DFT results

## KHg5Br11 (C2/m, #12)
r²SCAN+rVV10 results
energy of formation: -0.7 eV per atom